First-principles data

Compound & Space group & System & Method & Remark & Formation enthalpy [eV per atom] & experiment \\
\hline
TiSn$_{4}$S$_{4}$Se$_{6}$ & P3m1 & - & rev-vdW-DF2 & - & -0.55 & - \\
YBrClI & P-1 & - & LDA & doubtful: it includes the strain energy of another functional's geometry & -2.18 & - \\
CoPtNi$_{4}$ & C2/m & - & r2SCAN & doubtful: it includes the strain energy of another functional's geometry & -0.06 & - \\
antiperovskite Co$_{3}$CuN & - & - & RPA@PBEsol & doubtful: it includes the strain energy of another functional's geometry & 0.10 & - \\
LiGeBiSe$_{3}$ & P3m1 & 50% unlike-species pairs, P3m1 ordering & HSE06 & - & -0.55 & - \\
carbon ditelluride & P4$_{2}$/mnm & - & HSE06+D3(BJ) & - & 1.32 & - \\
Al$_{4}$AsSb$_{3}$ & R3m & - & SevenNet-l3i5 (machine-learned potential) & - & -0.23 & - \\
Zn$_{3}$STe$_{2}$ & Imm2 & - & PET-OMat-S (machine-learned potential) & - & -0.56 & - \\
In2Te3 & F-43m & - & r2SCAN+rVV10 & - & -0.36 & In2Te3 (ZnS type, F-43m): formation enthalpy -199 kJ/mol, or -0.412 eV/atom (298 K) \\
BaTi$_{2}$ZrO$_{6}$ & P4/mmm & - & rMS-RPBEl & doubtful: it includes the strain energy of another functional's geometry & -2.62 & - \\
In$_{4}$GaSb$_{5}$ & I$\bar{4}$ & - & vdW-DF-C09 & - & -0.06 & - \\
La$_{2}$NiSn & Pnma & - & PBEsol & - & -0.61 & - \\
tristrontium diarsenide & Immm & - & r2SCAN & - & -1.25 & Sr3As2 (phase not stated): formation enthalpy -147.3 kcal/mol (298 K) \\
NiPdAu2In & P3m1 & - & r2SCAN & doubtful: it includes the strain energy of another functional's geometry & -0.07 & - \\
IrRhNiAg & Cmm2 & - & HSE06 & doubtful: it includes the strain energy of another functional's geometry & 0.19 & - \\
Al$_{4}$BN$_{4}$As & R3m & - & PBEsol & - & -0.87 & - \\
NbCrB$_{2}$ & Amm2 & - & OFR2 & - & -0.57 & - \\
CsHgAlF$_{6}$ & P312 & - & PET-MAD-S 1.6 (machine-learned potential) & - & -2.96 & - \\
BeHg2Zn2Se5 & R3m & - & PBEsol & - & -0.44 & - \\
MgAg$_{2}$SiTe$_{4}$ & I$\bar{4}$2m & - & HSE06 & - & -0.38 & - \\
W$_{4}$AuGeC$_{2}$ & P$\bar{6}$m2 & - & rMS-RPBEl & - & 0.20 & - \\
C6H8FNTe2 & P41 & - & LDA & doubtful: it includes the strain energy of another functional's geometry & -0.06 & - \\
In$_{4}$C$_{3}$ & R$\bar{3}$m & - & HSE06 & doubtful: it includes the strain energy of another functional's geometry & 0.97 & - \\
LuCdSn$_{2}$ & P4/nmm & - & PET-OMAD-S (machine-learned potential) & - & -0.44 & - \\
Ti8Cr & I4/mmm & - & PBEsol & - & 0.08 & - \\
CdHfN$_{2}$ & I4$_{1}$/amd & - & PBEsol & - & -0.85 & - \\
PtNiAl$_{2}$ & I$\bar{4}$m2 & - & SevenNet-0 (machine-learned potential) & - & -0.78 & - \\
ZrCo$_{5}$ & F$\bar{4}$3m & - & OFR2 & doubtful: it includes the strain energy of another functional's geometry & -0.14 & - \\
Au$_{6}$In$_{2}$Ag & C2/m & - & WC & - & -0.11 & - \\
NiO2 & I41/amd & - & RPA@r2SCAN & - & -0.45 & - \\
Rb$_{2}$NaP & P6$_{3}$/mmc & - & PBEsol & - & -0.24 & - \\
Ta$_{2}$Si$_{3}$C$_{2}$Ge$_{3}$ & R3m & - & MS2 & doubtful: it includes the strain energy of another functional's geometry & 0.47 & - \\